First-principles data

Calculations on interstitial H (charge 0; with a neutral H atom or a hole on O) in am-Ga₂O₃ with HSE06 on r2SCAN geometries (remark: not checked against measurements; a learned potential made the glass; such forms are almost never the stable ones; some sites aren't minima in HSE06; some sites ionize in HSE06) yield a total In, Ga and H hyperfine broadening of the ESR signal (1σ), average of 7 sites of 20.6 mT, a minimum standard deviation of the full EPR spectrum due to In, Ga and H hyperfine coupling among 7 sites of 16.3 mT, a highest root-mean-square width of the overall ESR hyperfine envelope from In, Ga and H nuclei among 7 sites of 24.9 mT and a 1σ spread among 7 sites in the standard deviation of the whole electron spin resonance pattern due to indium, gallium and hydrogen hyperfine splittings of 3.7 mT.
Calculations on the gas-phase dissociative electron attachment e⁻ + PCl2Br → PClBr + Cl⁻ with ωB97M-V//ωB97X-D3(BJ) (remark: not checked against measurements) yield a thermochemical threshold at 0 K of -0.29 eV.